First-principles data

We ran rev-vdW-DF2//r²SCAN+rVV10 on the reaction O-H* + Ir(acac)3 → O-Ir(acac)2* + Hacac (Ir(acac)3 = tris(acetylacetonato)iridium) at a full inhibitor layer of (dimethylamino)trimethylsilane (bound by SiMe3(NMe2) + H* → SiC3H9* + C2H7N; 2.8 per nm²) on amorphous SiO2 with 4.1 OH per nm² (1.45 nm² cell) (remark: not checked against measurements; crowded by its periodic images; from a constrained structure, not a true saddle; one patch of a glass that a learned potential made; the slab has a lower form) and found that its activation barrier relative to the adsorbed state is 5.01 eV.
We ran ωB97M-V//r²SCAN+rVV10 on the reaction SiH4(g) + Cl* → SiH3* + HCl(g) (exchange with a surface group; the two bonds swap partners) at a surface Si atom on chlorine-passivated silicon (110) surface (1.25 nm² cell) (remark: not checked against measurements; includes the strain of a crowded layer) and found that its E_a from the adsorbed state is 3.77 eV, its transition-state energy relative to the separated reactants is 3.58 eV, its E_a,rev (from adsorbed products) is 3.16 eV and its energetic span of the reaction path, desorption included (largest rise from any state to a later one) is 3.77 eV.